We ran hybrid DFT (HSE06) on neutral Ta on the Ru site (Ta_Ru) in Ta2RuFe3 (P63/mmc, No. 194) (supercell size: 36 atoms, reference: pure elements) (remark: doubtful: it includes the strain energy of another functional's geometry) and found that its ΔEf is 0.92 eV.

We ran r2SCAN+D3(BJ)-ATM on a neutral native Zn interstitial (Zn_i) in Cd2ZnSSe2 (Pm, No. 6) (supercell size: 48 atoms, reference: pure elements) (remark: doubtful: it includes the strain energy of another functional's geometry) and found that its ΔEf is 2.24 eV.

When neutral As on the Sb site (As_Sb) (site 1 of 5) in In2Al4AsSb5 (P1, No. 1) (supercell size: 24 atoms, reference: pure elements) is calculated with MACE-MPA-0 (machine-learned potential), the ΔEf is -0.34 eV.

When neutral Co on the Pt site (Co_Pt) in Fe3Co4Pt (I4/mmm, No. 139) (supercell size: 32 atoms, reference: pure elements) is calculated with vdW-DF2 (remark: doubtful: it includes the strain energy of another functional's geometry), the ΔEf is -0.19 eV.

We ran DFT (r2SCAN) on a neutral vacant As site (Vac_As) in AlB2PAs2 (Imm2, No. 44) (supercell size: 30 atoms, reference: pure elements) and found that its ΔEf is 4.57 eV.

We ran DFT (LDA) on a neutral Y interstitial in YMo2Si2C (P4/mmm) (48-atom cell, from the pure elements) (remark: doubtful: it includes the strain energy of another functional's geometry) and found that its ΔEf is 3.26 eV.

When a neutral vacant Cd site (Vac_Cd) (next to 2 Cl and 4 O) in Cd5B3O9Cl (Cm, No. 8) (supercell size: 36 atoms, reference: pure elements) is calculated with hybrid DFT (HSE06) (remark: doubtful: it includes the strain energy of another functional's geometry), the ΔEf is 5.87 eV.

We ran DFT (r2SCAN) on a neutral Ni vacancy in LuNi4Cd (F-43m) (24-atom cell, from the pure elements) and found that its ΔEf is 1.66 eV.

We ran rVV10 on a neutral vacant Se site (Vac_Se) (site 1 of 4) in Sn3PtS4Se4 (P1, No. 1) (supercell size: 24 atoms, reference: pure elements) and found that its ΔEf is 0.99 eV.

We ran BEEF-vdW on a neutral vacant Mg site (Vac_Mg) (next to 6 Mg and 6 Sc) in Mg5Sc4 (I4/mmm, No. 139) (in the scandium-rich limit, using a cell of 27 atoms) (remark: doubtful: it includes the strain energy of another functional's geometry) and found that its ΔEf is 1.44 eV.

We ran DFT (r2SCAN) on a neutral vacant Rh site (Va_Rh) (site 2 of 3) in V3Rh5 (Amm2, No. 38) (in the rhodium-rich limit, using a cell of 32 atoms) (remark: doubtful: the cells may be in different spin or electronic states, so their differences needn't come from the stated change) and found that its ΔEf is 2.14 eV.

We ran hybrid DFT (HSE06) on a neutral vacant Nb site (Vac_Nb) (site 2 of 5) in TiNb12Al3 (Pmmm, No. 47) (supercell size: 32 atoms, reference: pure elements) (remark: doubtful: it includes the strain energy of another functional's geometry) and found that its ΔEf is 2.31 eV.

When a neutral vacant In site (Vac_In) (site 1 of 6) in In6NP3As2 (Cm, No. 8) (supercell size: 36 atoms, reference: pure elements) is calculated with DFT-PBEsol (remark: doubtful), the ΔEf is 2.13 eV.

We ran OFR2 on a neutral vacant Sc site (Vac_Sc) in Sc2CoSi2 (P4/mbm, No. 127) (supercell size: 30 atoms, reference: pure elements) (remark: doubtful: it includes the strain energy of another functional's geometry) and found that its ΔEf is 3.23 eV.

When a neutral vacant Te site (Vac_Te) (site 1 of 3) in Ca4MgTe5 (R-3m, No. 166) (supercell size: 30 atoms, reference: pure elements) is calculated with DFT (r2SCAN), the ΔEf is 4.54 eV.

When a neutral vacant Ba site (Vac_Ba) in Ba2SrAu6 (P-31m, No. 162) (supercell size: 27 atoms, reference: pure elements) is calculated with DFT (LDA) (remark: doubtful: it includes the strain energy of another functional's geometry), the ΔEf is 5.14 eV.

When a neutral vacant Sr site (Vac_Sr) in SrMg2PtIn (I4mm, No. 107) (supercell size: 25 atoms, reference: pure elements) is calculated with WC (remark: doubtful: it includes the strain energy of another functional's geometry), the ΔEf is 2.60 eV.

We ran r2SCAN+SOC on a neutral vacant Ca site (Vac_Ca) in CaAuAl (Pnma, No. 62) (supercell size: 24 atoms, reference: pure elements) (remark: doubtful: it includes the strain energy of another functional's geometry) and found that its ΔEf is 2.56 eV.

When a neutral Rb vacancy in Rb2KPdF6 (I4/m) (30-atom cell, from the pure elements) is calculated with hybrid DFT (HSE06) (remark: doubtful: it includes the strain energy of another functional's geometry), the ΔEf is 3.36 eV.

We ran DFT-PBEsol on a neutral vacant Ir site (Vac_Ir) in IrGe4 (C2/c, No. 15) (in the iridium-rich limit, using a cell of 30 atoms) and found that its ΔEf is 2.53 eV.

We ran DFT (r2SCAN) on a neutral In-on-Ga antisite (site 2 of 5) in In3Ga5Se6S2 (Pm) (32-atom cell, from the pure elements) (remark: doubtful: it includes the strain energy of another functional's geometry) and found that its ΔEf is 0.13 eV.

When a neutral vacant Ta site (Vac_Ta) (site 2 of 4) in Ta8Nb2C5 (P-1, No. 2) (supercell size: 30 atoms, reference: pure elements) is calculated with r2SCAN+SOC (remark: doubtful: it includes the strain energy of another functional's geometry), the ΔEf is 5.44 eV.

We ran PBEsol+D3(BJ) on a neutral vacant Se site (Vac_Se) in a sheet of Sn3S4Se2 (supercell size: 27 atoms, reference: pure elements) (remark: doubtful: it includes the strain energy of another functional's geometry) and found that its ΔEf is 1.53 eV.

When a neutral vacant Y site (Vac_Y) (site 1 of 2) in Y2SiMoO8 (C2, No. 5) (supercell size: 24 atoms, reference: pure elements) is calculated with DFT-PBEsol (remark: doubtful: it relaxed to a cell whose proportions differ from the given one's by over 8%), the ΔEf is 13.65 eV.